DFT results

reaction Mo(CH2CHCHCH2)3(g) + 2 H2(g) → Mo(s) + CH2CHCHCH2(g) + 4 C2H4(g); r2SCAN+rVV10//rev-vdW-DF2 (remark: this method missed its lab check, putting depositions too far uphill); ΔE_el for the reaction: 0.34 eV; reaction free energy at 200 °C with each gas at 1 bar: -1.69 eV; reaction free energy at 300 °C with each gas at 1 bar: -2.14 eV; reaction free energy at 400 °C with each gas at 1 bar: -2.57 eV
overall reaction Ru(PF3)5(g) + 15 HCOOH(g) → Ru(s) + 15 CO2(g) + 5 PH3(g) + 15 HF(g); optB88-vdW//rev-vdW-DF2 (remark: this method missed its lab check, putting depositions too far uphill); ΔE_el for the reaction: 9.51 eV; reaction free energy at 200 °C with each gas at 1 bar: -4.64 eV; reaction free energy at 300 °C with each gas at 1 bar: -7.18 eV; reaction free energy at 400 °C with each gas at 1 bar: -9.74 eV
reaction Rh(EtCp)(chd)(g) + 69/2 H2O2(g) → Rh(s) + 13 CO2(g) + 43 H2O(g), chd: 1,3-cyclohexadiene; rev-vdW-DF2 (remark: this method missed its lab check, putting depositions too far uphill); ΔE_el for the reaction: -106.63 eV; reaction free energy at 200 °C with each gas at 1 bar: -120.66 eV; reaction free energy at 300 °C with each gas at 1 bar: -123.43 eV; reaction free energy at 400 °C with each gas at 1 bar: -126.12 eV
reaction Ir(acac)3(g) + 24 H2O(g) → Ir(s) + 15 CO2(g) + 69/2 H2(g), acac: acetylacetonate; rev-vdW-DF2 (remark: this method missed its lab check, putting depositions too far uphill); ΔE_el for the reaction: 12.47 eV; reaction free energy at 200 °C with each gas at 1 bar: -7.05 eV; reaction free energy at 300 °C with each gas at 1 bar: -9.79 eV; reaction free energy at 400 °C with each gas at 1 bar: -12.63 eV